DFT results

We ran PBEsol on CdCoTe2 (Cm) and found that its heat of formation is 0.03 eV atom⁻¹.

When MnGa2SiO6 (P-6m2) is calculated with PBE (remark: doubtful: it includes the strain energy of another functional's geometry), the heat of formation is -1.71 eV atom⁻¹.

When YSiGeTaO8 (I-4m2) is calculated with SevenNet-0 (machine-learned potential), the heat of formation is -2.65 eV atom⁻¹.

We ran PBE on CO2 (C2/c) and found that its heat of formation is -0.77 eV atom⁻¹.